Task: estimate the PBE result for an orthorhombic YAlGe(100) slab (Cmcm, #63) (slab thickness = 8.1 Å).
Answer: surface energy per unit area 1.13 J m⁻²

Task: estimate the r²SCAN result for orthorhombic Zr₂CSi (Pmc2₁, #26).
Answer: a-axis lattice constant 3.416 Å, lattice constant b 5.066 Å, lattice constant c 6.780 Å, mass density 6.300 g/cm^3, mean distance to the closest neighbouring atom 2.365 Å and mean separation ⟨d⟩ between zirconium and its 7 closest neighbors 2.647 Å

Q: What does r²SCAN give for a neutral missing germanium atom (site 3 of 3) in monoclinic GeSi₃ (Pm, #6) (24-atom supercell, Ge-rich conditions) (remark: doubtful: the cells may differ in a second way, such as a distortion that only some of them made, so their differences needn't come from the stated change)?
A: The defect formation energy is 3.36 eV.

Task: estimate the PBE result for a neutral missing platinum atom (site 1 of 2) in orthorhombic LaYPt₄Si₄ (Cmmm, #65) (30-site supercell).
Answer: D(E) averaged from about 0.4 eV below to about 0.4 eV above EF 0.391 states/eV per atom